Calculated properties

According to rev-vdW-DF2, adsorbed CCNH on Pt(111) has a net Bader charge on the adsorbate of -0.16 e, a work function change on adsorption (one adsorbate per 1.29 nm²) of -0.18 eV and a highest harmonic wavenumber of the adsorbate of 3415 cm-1.

At the r²SCAN+rVV10 level, clean monoclinic HfO2(001) substrate after SiF4 adsorption (molecular adsorption, coverage 0.95 nm⁻²) (remark: the surface is metastable, as it has a lower form; at best metastable, as a reacted form is lower in r2SCAN+rVV10; a bond of the surface opens) shows a net Bader charge on the adsorbate of -0.01 e and a vacuum level shift on adsorption of 0.35 eV.

According to rev-vdW-DF2, Ir(MeCp)(cod) adsorbed on Ir(111) precovered with 5.0 O per nm² (1.61 nm² cell, cod: 1,5-cyclooctadiene) has a net Bader charge on the adsorbate of 0.50 e, a work function change on adsorption of -1.67 eV and a highest harmonic wavenumber of the adsorbate of 3135 cm-1.

At the rev-vdW-DF2 level, NH2* on C2H5-precovered Ru(0001), 3.9 C2H5 nm⁻² (periodic surface cell of 1.02 square nanometres) shows a net Bader charge on the adsorbate of -0.35 e, a work function change on adsorption of -0.23 eV and a highest harmonic wavenumber of the adsorbate of 3380 cm-1.

According to rev-vdW-DF2, Mo(CH2CHCH2)3 on Mo(110) with 9.1 preadsorbed O atoms per nm² (periodic surface cell of 1.75 square nanometres) has a net Bader charge on the adsorbate of -0.97 e, a work function change on adsorption of -0.77 eV and a highest harmonic wavenumber of the adsorbate of 3059 cm-1.

At the rev-vdW-DF2 level, adsorbed CHNH2 on Al-terminated Ni2Al3(10-11) shows a net Bader charge on the adsorbate of -1.46 e, a work function change on adsorption (one adsorbate per 1.21 nm²) of -0.34 eV and a highest harmonic wavenumber of the adsorbate of 3335 cm-1.

According to rev-vdW-DF2, CH3C on η2-CuAl(001), Al/Cu termination, axes chosen so that b < c < a has a net Bader charge on the adsorbate of -1.60 e, a work function change on adsorption (one adsorbate per 1.23 nm²) of -0.07 eV and a highest harmonic wavenumber of the adsorbate of 2959 cm-1.

According to rev-vdW-DF2, adsorbed cyclo-C(CHCO)CHCHCHCH on the (100) surface of rhodium has a net Bader charge on the adsorbate of -0.71 e, a work function change on adsorption (one adsorbate per 1.16 nm²) of -0.69 eV and a highest harmonic wavenumber of the adsorbate of 3069 cm-1.

At the rev-vdW-DF2 level, SiH3SiH2 adsorbed on Ru/Si-terminated CsCl-type RuSi(110) precovered with 16.5 Ru per nm² (periodic surface cell of 0.97 square nanometres) (remark: the program warned about an electronic state; an adsorbed state may be short-lived) shows a net Bader charge on the adsorbate of 0.28 e, a work function change on adsorption of -0.23 eV and a highest harmonic wavenumber of the adsorbate of 2152 cm-1.

At the r²SCAN+rVV10 level, GaEt3 adsorbed on bare MgO(100) (molecular adsorption, coverage 0.71 nm⁻²) shows a net Bader charge on the adsorbate of -0.21 e and a vacuum level shift on adsorption of 0.41 eV.

At the r²SCAN+rVV10 level, O3 adsorbed on hydroxylated monoclinic ZrO2(001), with 7.5 bridging OH per nm² (coverage 0.93 per nm², intact) shows a net Bader charge on the adsorbate of -0.17 e and a vacuum level shift on adsorption of -0.10 eV.

According to rev-vdW-DF2, cyclo[C(CH3)N(CH3)SiH2N(CH3)] adsorbed on Ni/Si-terminated NiSi(010) (axes b < a < c) has a net Bader charge on the adsorbate of -1.10 e, a work function change on adsorption (one adsorbate per 1.16 nm²) of -0.93 eV and a highest harmonic wavenumber of the adsorbate of 3015 cm-1.